Computed values

compound & space group & functional & formation energy from the elements [eV per atom] \\
\hline
Fe$_4$Cs$_7$F$_{15}$ & P2$_1$/c, No. 14 & r2SCAN+U & -2.81 \\
Ca2Mg2Ni15 & R-3m & DFT (r2SCAN) & -0.07 \\
TiS3 & Cmcm & r2SCAN+rVV10 & -1.16 \\
BiPu$_3$H$_3$ & Pm$\bar{3}$n, No. 223 & DFT (r2SCAN) & -0.65 \\
Au$_2$CeK$_2$Se$_4$ & C2/m, No. 12 & r2SCAN+rVV10 & -1.15 \\
Pd$_6$GeBi & P4/mmm, No. 123 & DFT (r2SCAN) & -0.28 \\
AcIBrF & R3m, No. 160 & r2SCAN+rVV10 & -2.96 \\
Ra2CaNpO6 & C2/m & r2SCAN+U & -3.24 \\
quadruple perovskite Fe$_4$CdCu$_3$O$_{12}$ & - & r2SCAN+U & -1.21 \\
Ti$_2$MnSe$_2$S$_2$ & C2/m, No. 12 & DFT (r2SCAN) & -1.37 \\
Nb2Fe3Pt & P63/mmc & DFT (r2SCAN) & -0.20 \\
Ga$_2$CuPtCa & P4/nmm, No. 129 & DFT (r2SCAN) & -0.66 \\
InSrSe$_2$ & P4/mmm, No. 123 & r2SCAN+rVV10 & -1.42 \\
Ca3ScZn4 & P4/mmm & DFT (r2SCAN) & -0.26 \\
Pt$_5$Mg$_2$B & I4mm, No. 107 & DFT (r2SCAN) & -0.67 \\
CuNH$_3$Cl & I2$_1$3, No. 199 & r2SCAN+rVV10 & -0.54 \\